First-principles data

According to PBE, Hg_Al (site 1 of 4) in aluminum hafnium zirconium carbide (Al4HfZrC5) (Cm) (1 in 12) has an electronic density of states near the Fermi level (within about 0.4 eV) of 0.206 states/eV per atom. At the TPSS level, Vac_Al^{0} (11-fold site) in intermetallic Pt2Al3 (P-3m1) (30-atom cell) shows an electronic density of states near the Fermi level (within about 0.4 eV) of 0.262 states/eV per atom. According to SCAN, intermetallic W2NiCuAl4 (P4/mmm) has an electronic density of states near the Fermi level (within about 0.4 eV) of 0.702 states/eV per atom. At the r2SCAN level, Ag_Cu^{0} in intermetallic Li4AgCuBi2 (R3m) (32-atom cell) (remark: doubtful) shows an electronic density of states near the Fermi level (within about 0.4 eV) of 0.054 states/eV per atom. At the LDA level, intermetallic WAu3 (Fm-3m) (remark: doubtful) shows an electronic density of states near the Fermi level (within about 0.4 eV) of 0.866 states/eV per atom. According to PBEsol, Ru_Mo^{0} in intermetallic Mo2RuCo (P4/mmm) (32-atom cell) has an electronic density of states near the Fermi level (within about 0.4 eV) of 0.927 states/eV per atom. As measured, Ni (Fm-3m) has an ordered moment of 0.6 μB (fcc, for Ni, 0 K, neutron diffraction). According to vdW-DF-cx, Ni (nickel) (Fm-3m) has an electronic density of states near the Fermi level (within about 0.4 eV) of 1.536 states/eV per atom, a spin polarization around the Fermi energy of -64.80 % and a highest spin moment of any atom of 0.628 Bohr magnetons. At the PW91 level, Pb_Ta in ordered Nb0.5Ta0.5C (P4/mmm) (1 in 8) shows an electronic density of states near the Fermi level (within about 0.4 eV) of 0.354 states/eV per atom. According to PBEsol, a neutral Al vacancy in B2 PtAl (Pm-3m) (32-atom cell) has an electronic density of states near the Fermi level (within about 0.4 eV) of 0.353 states/eV per atom. According to PBE, S_N in zirconium niobium nitride (ZrNbN2) (P-6m2) (1 in 18) has an electronic density of states near the Fermi level (within about 0.4 eV) of 0.395 states/eV per atom. According to PBE, ordered Na0.5Li0.5Ag3 (C2/m) has an electronic density of states near the Fermi level (within about 0.4 eV) of 0.279 states/eV per atom. At the PBEsol level, cobalt palladium silicide (CoPdSi) (P-62m) shows an electronic density of states near the Fermi level (within about 0.4 eV) of 0.804 states/eV per atom, a spin polarization around the Fermi energy of -32.36 % and a highest spin moment of any atom of 0.464 Bohr magnetons. At the LDA level, Fe_In in InAl2N2As (I-4m2) (1 in 5) shows an electronic density of states near the Fermi level (within about 0.4 eV) of 0.285 states/eV per atom, a spin polarization around the Fermi energy of -36.59 %, a net μ_spin per cell of 3.818 Bohr magnetons and a highest spin moment of any atom of 2.991 Bohr magnetons. At the revPBE+D3(BJ) level, K substituting for Rb in RbBi2 (Fd-3m) (1 in 8) (remark: doubtful) shows an electronic density of states near the Fermi level (within about 0.4 eV) of 0.419 states/eV per atom. At the PBE level, W_Ti in ordered Hf0.5Ti0.5Si2 (F222) (1 in 6) shows an electronic density of states near the Fermi level (within about 0.4 eV) of 0.309 states/eV per atom. According to PBEsol, a neutral C interstitial in SrRh2 (Fd-3m) (24-atom cell) has an electronic density of states near the Fermi level (within about 0.4 eV) of 1.031 states/eV per atom. At the PBEsol level, ZrVTe3S5 (P1) shows an electronic density of states near the Fermi level (within about 0.4 eV) of 0.356 states/eV per atom. According to optB88-vdW, P_C in TiC (titanium monocarbide) (P63/mmc) (1 in 16) has an electronic density of states near the Fermi level (within about 0.4 eV) of 0.194 states/eV per atom. At the WC level, intermetallic Sr6CaLa7 (Pm) shows an electronic density of states near the Fermi level (within about 0.4 eV) of 1.419 states/eV per atom and a Sr3Ca4–Sr3La4 mixing energy (R3m endmembers as reference) of 15.36 meV/atom. At the PBEsol level, ordered In0.5Ga0.5As0.5Sb0.5 (R3m) shows an electronic density of states near the Fermi level (within about 0.4 eV) of 0.128 states/eV per atom. According to PBEsol, cadmium gold phosphide (Cd3AuP6) (P-1) has an electronic density of states near the Fermi level (within about 0.4 eV) of 0.268 states/eV per atom. According to WC, Co2IrPtNi4Si8 (Pm) has an electronic density of states near the Fermi level (within about 0.4 eV) of 0.319 states/eV per atom. According to r2SCAN, a neutral Cu vacancy in Cu (Fm-3m) (27-atom cell) has an electronic density of states near the Fermi level (within about 0.4 eV) of 0.268 states/eV per atom. At the r2SCAN level, intermetallic MgYTl (P-62m) shows an electronic density of states near the Fermi level (within about 0.4 eV) of 0.246 states/eV per atom.